Computed values

Formula; Symmetry; System; Method; Remark; Result; experimental value
Si5C4Ge; No. 119; -; r2SCAN; -; "a 3.184 Å; c-axis length 23.52 Å; crystal density 3.636 g/cc; mean nearest-neighbour (NN) spacing 1.943 Å; shortest Ge–neighbor distance in the first coordination shell 2.310 Å; longest Ge bond length in the first coordination shell 2.310 Å"; -
LuNi5; P6/mmm; +3.38% shear strain between [0001] and [11-20]; SevenNet-l3i5 (machine-learned potential); -; "ΔE vs. the undeformed cell 3.032 meV atom⁻¹; shear component of the stress tensor 2.178 GPa"; -
B2 VRu; -; +2% equibiaxial strain in (001), other strain components zero; PBE; -; "N(E) within ~0.2 eV of EF 1.766 states/eV per atom; average Fermi velocity 2.745 10⁵ m/s; ΔE vs. the undeformed cell 18.19 meV atom⁻¹; mean biaxial stress (tension positive) 9.726 GPa"; -
WMoO6; -; two-dimensional (2D) nanosheet, biaxially strained in plane by -3%; HSE06; -; calculated minimum direct energy gap 2.079 eV; -
ZnCu3O4; No. 99; -; PBE+D3(BJ); -; N(E) within ~0.2 eV of EF 0.383 states/eV per atom; -
SnGe; No. 160; +0.8% (0001) biaxial strain; MACE-MPA-0 (machine-learned potential); -; "ΔE vs. the undeformed cell 0.853 meV atom⁻¹; mean biaxial stress (tension positive) 0.575 GPa"; -
PbGe2Si5; No. 160; -; PBE; -; mean atomic volume 23.5 Å3/atom; -
Ba3O2Se; No. 139; same cell size and shape as Ba3O2S; RPBE+D3; -; calculated band gap Eg 1.70 eV; -
Pt2GaSb; No. 31; +1.2% (001) biaxial strain; WC; -; mean atomic volume 18.1 Å3/atom; -
HfZr3S8; No. 121; pressure: 0.5 GPa; r2SCAN; -; electron effective mass 0.32 mₑ; -
MgCd5S6; No. 156; -; HSE06@PBE; -; calculated minimum direct energy gap 2.317 eV; -
RuZrMo4N6; P3m1; -; WC; -; mean atomic volume 10.2 Å3/atom; -
AuCu2Sn3; No. 164; -; LDA (VWN); -; N(E) within ~0.4 eV of EF 0.327 states/eV per atom; -
InAlNSb; No. 8; +2% (010) biaxial strain; LDA; -; N(E) within ~0.2 eV of EF 0.235 states/eV per atom; -
GaAl4P4As; No. 160; -; WC; -; formation enthalpy -0.53 eV per atom; -
Sn2SSe; No. 38; same cell size and shape as Pb2SSe; rev-vdW-DF2; doubtful; directionally averaged hole effective mass (harmonic mean) 0.134 mₑ; -
LiGaCl4 (lithium tetrachlorogallate); No. 12; -3% [010] uniaxial strain; HSE06@PBE; -; calculated band gap Eg 4.42 eV; -
Cd3Zn3S5Se; P3m1; -; MACE-MPA-0 (machine-learned potential); -; bulk modulus 55 GPa; -
AgBr; -; sheet; PBEsol; -; "mean nearest-neighbour (NN) spacing 2.726 Å; vertical height h between the lowest and highest atoms 3.498 Å; a 4.182 Å; avg. NN distance at the Br site (4 neighbors) 2.726 Å"; -
Ca4Cr7O16; No. 42; -; PBE+U; -; formation enthalpy -2.33 eV per atom; -
Sn2SbTaO6; Pmm2; -; PBEsol; -; N(E) within ~0.2 eV of EF 0.230 states/eV per atom; -
B2 nickel monoaluminide; -; +1% [110] uniaxial strain; PET-OMat-S (machine-learned potential); -; "ΔE vs. the undeformed cell 0.731 meV atom⁻¹; uniaxial normal stress (compression negative) 1.945 GPa"; -
BaSrRuO4; No. 107; -1.5% (001) biaxial strain; PBEsol; -; mean atomic volume 13.8 Å3/atom; -
cubic niobium mononitride; -; -; PET-MAD-S 1.6 (machine-learned potential); -; formation enthalpy -1.13 eV per atom; NbN (phase not stated): formation enthalpy -59 kcal/mol (298 K)
HfTiVN3; No. 156; -; WC; doubtful; N(E) within ~0.2 eV of EF 0.485 states/eV per atom; -
LiCaAlF6; P-31c; -0.75% biaxial strain in the (0001) plane; LDA; -; electron effective mass 0.57 mₑ; -
SnSi4C2Ge3; No. 8; +2% (001) biaxial strain; PBEsol; -; calculated band gap Eg 0.00 eV; -
Cd2Zn6S7Se; No. 8; +0.75% (010) biaxial strain; PBEsol; -; "directionally averaged hole effective mass (harmonic mean) 0.416 mₑ; ΔE vs. the undeformed cell 0.768 meV atom⁻¹; mean biaxial stress (tension positive) 0.913 GPa"; -
Fe6Co5Ni; No. 47; -; r2SCAN; -; net magnetic moment μ 2.33 μB per atom; -
2H-elemental silver; -; -; EAM (force field); -; "G_Hill 30.10 GPa; Hill Young's modulus EH 82.41 GPa; elastic stiffness coefficient c11 152.6 GPa; elastic stiffness coefficient c12 92.89 GPa; elastic stiffness coefficient c13 68.86 GPa; elastic stiffness coefficient c33 178.0 GPa"; "Ag (Fm-3m): shear modulus 30 GPa (polycrystal, annealed, commercial purity); Ag (fcc, Fm-3m): Young's modulus 75.8 GPa"
B5P3As2; R3m; +1.5% uniaxial strain along [0001]; PBEsol; -; mean ε_trans -0.143 %; -
ZnSnO3; R3m; -; LDA; -; mean atomic volume 11.3 Å3/atom; -